First-principles data

| Compound | Case | Theory | Length of the new H-As bond in the product [Å] |
|---|---|---|---|
| otherwise clean AlAs(001)-c(4×4)β | reaction C(CH3)3* → H* + CH2C(CH3)2(g) (β-hydride elimination; the group's β H atom goes to a surface As atom that is two bonds from its site) at the two atoms of one dimer (As-C(CH3)3 and bare As), at the center dimer of a dimer block, 1.28 nm² supercell | r²SCAN+rVV10 | 1.51 |